Si on C's site near the interface of nitrided SiO2 on the polar faces of 4H-SiC, 5.8 Å into the 4H-SiC from interface 2, the C face, (000-1), of 4H-SiC against nitrided SiO2, at a site bonded to 4 Si
functional: HISS
remark: one site in one model; the same calculation in HSE06 missed its lab check
E(+1/0) − E_V in terms of the 4H-SiC valence band edge: 0.46 eV